Calculated properties

loss of F⁻ from gaseous CF₃SF₅⁻ to give SF₅CF₂, parent molecule: trifluoromethylsulfur pentafluoride; ωB97M-V//ωB97X-D3(BJ) (remark: not checked against measurements); dissociation energy at 0 K: 3.39 eV